First-principles data

When the (010) AlCuSTe surface (Cc) (film thickness 15.9 Å) is calculated with SevenNet-l3i5 (machine-learned potential), the surface energy per unit area is 0.29 J/m^2.
When the (100) La2MgY surface (I-4m2) (film thickness 7.4 Å) is calculated with SevenNet-l3i5 (machine-learned potential), the surface energy per unit area is 0.43 J/m^2.
We ran DFT (LDA) on the (110) FeRh2Ti3 surface (P4/mmm) (film thickness 4.1 Å) (remark: doubtful: it includes the strain energy of another functional's geometry) and found that its surface energy per unit area is 2.34 J/m^2.
When the (100) CdK2S4Sn surface (I-4) (film thickness 7.2 Å) is calculated with vdW-DF2 (remark: doubtful: it includes the strain energy of another functional's geometry), the surface energy per unit area is 0.28 J/m^2.
When the (100) GaInSrZn2 surface (I4mm) (film thickness 8.8 Å) is calculated with DFT-r2SCAN, the surface energy per unit area is 0.89 J/m^2.
When the (0001) Pd3S2 surface (R32) (film thickness 10.3 Å) is calculated with DFT-r2SCAN, the surface energy per unit area is 0.79 J/m^2.
When the (11-20) surface of BaMgAu2Al2 (P-3m1) (6.7 Å film) is calculated with DFT-HSE06 (remark: doubtful: it includes the strain energy of another functional's geometry), the surface energy per unit area is 0.90 J/m^2.
When the (100) surface of Cs2CuAuCl2Br4 (I4/mmm) (7.5 Å film) is calculated with r2SCAN+D3(BJ)+SOC, the surface energy per unit area is 0.23 J/m^2.
We ran DFT-PBEsol on the (11-20) Ge2IrMg4Rh surface (P-6m2) (film thickness 10.7 Å) and found that its surface energy per unit area is 1.33 J/m^2.
We ran DFT-r2SCAN on the (001) Hf2N2Ti surface (C2/m) (film thickness 5.6 Å) and found that its surface energy per unit area is 2.48 J/m^2.
When the (100) RhZn8 surface (I4/mmm) (film thickness 8.2 Å) is calculated with r2SCAN-L (remark: doubtful: it includes the strain energy of another functional's geometry), the surface energy per unit area is 0.89 J/m^2.
When the (100) AgAsIn2Se2 surface (I-4m2) (film thickness 8.5 Å) is calculated with DFT-PBEsol, the surface energy per unit area is 0.42 J/m^2.
When the (110) MoW8 surface (I4/mmm) (film thickness 20.0 Å) is calculated with DFT-HSE06 (remark: doubtful: it includes the strain energy of another functional's geometry), the surface energy per unit area is 3.78 J/m^2.
When the (11-20) surface of Ni2AgIn2 (P3m1) (4.3 Å film) is calculated with DFT-r2SCAN, the surface energy per unit area is 1.05 J/m^2.
When the (110) Ag3Al7 surface (C2/m) (film thickness 5.8 Å) is calculated with EAM (force field), the surface energy per unit area is 1.15 J/m^2.
When the (11-20) surface of Mg7Pd2Ag (P3m1) (4.6 Å film) is calculated with MACE-MPA-0 (machine-learned potential), the surface energy per unit area is 0.67 J/m^2.